First-principles data

AlSCl in R3m, no. 160
functional: r²SCAN+rVV10
cell volume per atom: 23.0 Å³ per atom

LiZnCdGaSe4 in I-4, no. 82, (110) plane strained biaxially by +2.25%
functional: r2SCAN meta-GGA
cell volume per atom: 25.1 Å³ per atom